zircon-type hafnium silicate, gadolinium on the silicon site / DD-RSH-CAM (remark: the carriers may be the host's own; a charge may not be stable; this method missed its lab check) / maximum stable charge state, q_max 3 e
fluorite calcium fluoride, platinum in an interstitial position / HSE06 hybrid DFT (remark: a lower state may be missing; the guest may have taken a host atom's site; a further charge may be stable; the carriers may be the host's own; a charge may not be stable; this method missed its lab check) / maximum stable charge state, q_max 4 e